Simulation summary

Q: What does r2SCAN give for complex of one oxygen vacancy and 2 hydrogen atoms near the a-La2O3/a-SiO2 interface (1.6 angstroms inside the SiO2 (amorphous) from interface 1) (remark: one site in one model; a metastable level in HSE06; the passivant doesn't stay bonded at the defect; the defect moves or rebonds away from this site; an unsure charge correction; its depth differs with its charge; the same calculation in HSE06 missed its lab check)?
A: The Fermi level above the amorphous La2O3 VBM at which charge states +4 and +2 have equal formation energy is 2.58 eV.